First-principles data

According to PET-MAD-S 1.6 (machine-learned potential), the nickel indium tin sulfide Ni3InSnS2 (R-3m) ((0001) plane strained biaxially by -1.5%) has an E_strain of 3.334 meV/atom and an avg. in-plane stress (+ = tension) of -2.287 GPa.
According to BLYP, the scandium manganese boride ScMn2B6 (Immm) has a D(E) averaged from about 0.2 eV below to about 0.2 eV above EF of 0.444 states/eV per atom, a near-EF spin polarization of 9.52 % and a largest on-site spin moment of 0.600 Bohr magnetons.